We ran HSE06 on the hydrogen-hafnium pair (H_i–Hf_Si) in alpha-quartz SiO2 (charge 0, spin 1/2, about C1 symmetry, nucleus: O with 2 Si at 1.61 Å, 2.53 Å from the atom with the most spin) (remark: this charge is never the stable one) and found that its principal ¹⁷O hyperfine value (smallest in size) is -1.33 MHz, its principal ¹⁷O hyperfine value (middle in size) is -1.37 MHz, its principal ¹⁷O hyperfine value (largest in size) is -10.0 MHz and its core-polarization part of the isotropic ¹⁷O hyperfine coupling is 2.01 MHz.